DFT results

AgCuIn2Se4 (I-42m), (100) surface, 14.8 Å film by r²SCAN -> IP 5.73 eV
VPO5, neutral V vacancy in a sheet, 28-atom cell by r2SCAN+D3(BJ) (remark: doubtful) -> IP 8.30 eV
triclinic CoSb<sub>2</sub>O<sub>3</sub>Br<sub>2</sub> (P-1), 2D sheet, 1L nanosheet by r2SCAN+rVV10 (remark: not the ground state) -> IP 5.73 eV
InSiTe<sub>3</sub>, substitutional Ge on the In site in a sheet, 1 out of 6 by sX-LDA (remark: doubtful: the run may have ended in a false, metastable or unconverged electronic or spin state) -> IP 5.46 eV
monoclinic ordered Hf<sub>0.5</sub>Zr<sub>0.5</sub>S<sub>2</sub> (C2/c), 2D sheet, 2-layer by SCAN+rVV10 -> IP 6.73 eV
rhombohedral SnPbSe<sub>2</sub> (R3m), 2D sheet, 1L nanosheet by HSE (remark: doubtful) -> IP 6.10 eV
β-tellurium(VI) oxide, (10-10) face, 5.7 Å thick layer by HISS -> IP 10.61 eV
IrAsTe (Pca21), (010) surface, 6.2 Å film by TASK -> IP 5.14 eV